Simulation summary

r2SCAN gives an O atom (bonded to 2 In, 1 Ga and 1 Zn at 1.86 to 2.56 Å) in low-density a-InGaZnO$_{4}$ (ρ = 4.75 g/cm³) (defect-free, quenched sample 3) (remark: such values missed their lab check; a learned potential made the glass; the sign means little, as η is near 1) a ¹⁷O NMR quadrupolar coupling parameter C_Q of -3.05 MHz and a η (EFG) of 0.94.
r2SCAN+rVV10 predicts that wurtzite AlN with Li on 2.08% of the cation sites and Ti on 4.17% of the cation sites (stress-free, one quasi-random Al45Ti2LiN48 cell, single domain) (remark: this method missed its lab check) has a d33 piezoelectric coefficient of 6.2 pm/V, a d31 piezoelectric coefficient of -2.4 pm/V, a d15 piezoelectric coefficient of -2.5 pm/V and an effective thin-film piezoelectric constant d33,f, clamped in plane, along c of 4.67 pm/V.
r2SCAN predicts that an O vacancy holding two H (charge +1; as two H on metals; the missing O was bonded to 2 In and 2 Zn; nearest metals Zn at 1.9 Å, In at 2.1 Å, In at 2.3 Å, Zn at 3.0 Å and Zn at 3.4 Å) in amorphous In-Zn mixed oxide with a molar In-to-Zn ratio of 1:2 (remark: not checked against measurements; a learned potential made the glass; this form is never the stable one in HSE06) has a standard deviation σ of the entire In, Ga and H hyperfine pattern in ESR of 15.4 mT, an rms width of the whole ESR spectrum from In, Ga and H hyperfine coupling with the dominant nucleus omitted of 7.0 mT and a spin participation ratio (as a fraction of a cell of about 160 atoms) of 0.054.
r2SCAN predicts that the Σ11 (441)/(-2-25)[1-10] asymmetric tilt grain boundary in fcc Au (remark: this method missed its lab check; a lower structure may exist; may depend on the cell's size) has a grain boundary energy per unit area of 0.321 J/m² and an excess volume per unit area of 0.24 Å.